Simulation summary

- AuAg₅ (101̄0) (space group P6̄2m), 8.6 Å thick layer: DFT-HSE06 density of electronic states g(E) within roughly 0.2 eV on either side of the Fermi level 0.301 states/eV per atom
- Ti₃GaO (110) (space group Cmcm), 8.9 Å thick layer: DFT-HSE06 density of electronic states g(E) within roughly 0.2 eV on either side of the Fermi level 0.580 states/eV per atom
- rock salt yttrium monosulfide (001), 8.2 Å thick layer: DFT-PBEsol density of electronic states g(E) within roughly 0.2 eV on either side of the Fermi level 0.334 states/eV per atom
- Ti₂Sn₃SSe₉ (space group Cm), two-dimensional structure, thickness 1 layer: HSE06+D3(BJ) density of electronic states g(E) within roughly 0.2 eV on either side of the Fermi level 0.167 states/eV per atom
- Ag₄Al (100) (space group I4/m), 9.5 Å thick layer: DFT-r2SCAN (remark: doubtful) density of electronic states g(E) within roughly 0.2 eV on either side of the Fermi level 0.311 states/eV per atom
- NbAu₄ (101) (space group I4/m), 10.5 Å thick layer: WC density of electronic states g(E) within roughly 0.2 eV on either side of the Fermi level 0.662 states/eV per atom
- Ti4VIr3 (space group I4/mmm), (100) surface, 4.3 Å film: r²SCAN+SOC (remark: doubtful) density of electronic states g(E) within roughly 0.2 eV on either side of the Fermi level 0.854 states/eV per atom, largest local spin magnetic moment μ_spin 2.493 μB, largest absolute orbital contribution to an atom's magnetic moment 0.020 μB
- MnPdAl₂ (110) (space group P4/mmm), 8.0 Å thick layer: vdW-DF-C09 density of electronic states g(E) within roughly 0.2 eV on either side of the Fermi level 0.550 states/eV per atom, spin polarisation of the electronic states near the Fermi level -18.78 %, largest local spin magnetic moment μ_spin 3.021 μB